First-principles data

V6AlSn (Pm-3, no. 200), Va_Sn^{0} center, supercell size: 32 atoms, reference: pure elements / optB88-vdW (remark: doubtful: it includes the strain energy of another functional's geometry) / ΔEf 3.13 eV
Ti4CrN5 (R-3m, no. 166), v_Ti^{0} center (site 1 of 2), supercell size: 40 atoms, reference: pure elements / DFT (PBEsol) / ΔEf 3.71 eV
Ba3Pd2Ag7 (C2/m), neutral Ag interstitial, 36-atom cell, from the pure elements / HSE06 hybrid DFT (remark: doubtful: it includes the strain energy of another functional's geometry) / ΔEf 2.08 eV
Tl6SBr4 (P4/mnc), neutral Br vacancy, 44-atom cell, from the pure elements / r2SCAN+SOC (remark: doubtful: it includes the strain energy of another functional's geometry) / ΔEf 3.19 eV
Mg3Ru2Ga3 (P-62m, no. 189), v_Ru^{0} center, supercell size: 24 atoms, reference: pure elements / PET-MAD-S 1.6 (machine-learned potential) / ΔEf 0.79 eV
Y3Al2 (P4/mbm), neutral Y vacancy (6-fold site), 30-atom cell, Y-rich / BEEF-vdW (remark: doubtful: it includes the strain energy of another functional's geometry) / ΔEf 3.21 eV
InGa5P6 (P-4m2, no. 115), Ga_P^{0} center (site 2 of 3), supercell size: 24 atoms, reference: pure elements / PET-OMat-S+D3(BJ) (machine-learned potential) / ΔEf 2.05 eV
MgLa2YO (P4/mmm, no. 123), La_Mg^{0} center, supercell size: 40 atoms, reference: pure elements / DFT-LDA (remark: doubtful: it includes the strain energy of another functional's geometry) / ΔEf 0.58 eV